Computed values

| formula | functional | remark | log10 of the reverse rate coefficient in s⁻¹ per surface site at 300 °C, for unit coverages of the reacting species |
|---|---|---|---|
| the reaction SiH3SiH* → SiH3* + SiH* on Si-terminated hexagonal MoSi2(10-11) | harmonic transition-state theory on optB88-vdW//rev-vdW-DF2 | the same calculation in rev-vdW-DF2 missed its lab check on barriers; an earlier saddle may be higher | 3.9 |